Computed values

We ran HSE on a nitrogen-on-aluminum antisite defect in w-aluminum nitride (charge -1, spin 1/2, about Cs symmetry, nucleus: Al with 4 N at 1.87 to 2.06 Å, 3.12 Å from the atom with the most spin, mean of 2 alike) (remark: the isotropic part lacks core polarization) and found that its aluminum-27 A-tensor principal value closest to zero is 24.5 MHz, its intermediate-magnitude principal component of A(²⁷Al) is 24.9 MHz and its largest-magnitude principal component of A(²⁷Al) is 32.4 MHz.

When the oxygen vacancy in theta-alumina (charge -1, spin 1/2, on the O site with 3 Al at a mean 1.79 Å, about Cs symmetry, nucleus: Al with 5 O at 1.89 to 2.07 Å, with the most spin) is calculated with HSE (remark: the isotropic part lacks core polarization), the aluminum-27 A-tensor principal value closest to zero is 769 MHz, the intermediate-magnitude principal component of A(²⁷Al) is 769 MHz and the largest-magnitude principal component of A(²⁷Al) is 833 MHz.